HISS run on gallium nitride GaN, pair made of a substitutional aluminum impurity at the gallium site and the gallium vacancy, net spin 2 μB at charge +1 and 3 μB at charge 0, in a metastable form at charge +1 (remark: may be a broken-symmetry spin state; the spin is unsure; the carrier's state changes on the way, so the curve is extrapolated; the carrier changes its orbital on the way; from an extrapolated curve; such barriers missed their lab check, and real ones can be far lower) finished: classical capture barrier from the configuration-coordinate curves (electron capture at charge +1) = 1.97 eV
HSE run on 3C-SiC (F-43m), substitutional platinum impurity at the silicon site, net spin 2 μB at charge 0 and 3 μB at charge -1 (remark: the spin is unsure; from an extrapolated curve; such barriers missed their lab check, and real ones can be far lower) finished: classical capture barrier from the configuration-coordinate curves (hole capture at charge -1) = 1.97 eV